Within HSE06, Ru_Si in β-SiC (3C polytype, charge +1, spin 1/2, about D2d symmetry, nucleus: C with 4 Si at 1.88 to 1.89 Å, 4.75 Å from the atom with the most spin, mean of 4 alike) is found to have an A_iso(¹³C) of 3.33 MHz, a ¹³C anisotropic hyperfine parameter b (A∥ = a + 2b) of 0.80 MHz, a spin density integrated over the atom's Voronoi cell of 0.007 electrons, a PAW-sphere s spin population of the atom of 0.001 electrons and a l = 1 component of the spin population in the atom's PAW sphere of 0.004 electrons. Within HSE06, Cr_C in cubic diamond (C) (charge 0, spin 1, about Td symmetry, nucleus: C with 4 C at 1.54 Å, 3.56 Å from the atom with the most spin, mean of 6 alike) is found to have an A_iso(¹³C) of 0.17 MHz, a ¹³C anisotropic hyperfine parameter b (A∥ = a + 2b) of 0.48 MHz and a spin density integrated over the atom's Voronoi cell of 0.000 electrons.